DFT results

## Zn₃BeSe₂Te₂ (No. 25)
r2SCAN+rVV10 results
me*: 0.16 m0

## omega-phase Zr
r2SCAN+SOC results
N(E) within ~0.2 eV of EF: 0.912 states/eV per atom

## Ti5Cu (Cmmm)
PBEsol results
remark: without LO-TO splitting
highest Γ-point phonon frequency: 267 cm⁻¹

## B₂S₃ (No. 36), under uniaxial strain of -0.5% in the [100] direction
r²SCAN results
remark: without LO-TO splitting
highest Γ-point phonon frequency: 722 cm⁻¹

## lithium rhodium antimonide (Li₂RhSb) (No. 216)
r²SCAN results
volume per atom: 15.1 Å^3/atom

## Nb₂HfSi₂C₅ (No. 156)
SevenNet-0 (machine-learned potential) results
formation energy per atom: -0.10 eV per atom

## potassium cobalt phosphide (KCo₂P₂) (No. 139)
PBEsol+SOC results
N(E) within ~0.2 eV of EF: 0.469 states/eV per atom

## LaCN₂Br (No. 11)
r²SCAN results
density: 5.045 g/cc
⟨dNN⟩: 1.886 Å
lattice parameter along the a axis: 5.396 Å
lattice constant b: 4.088 Å
lattice parameter c: 7.839 Å
lattice angle β of the conventional cell: 99.79 degrees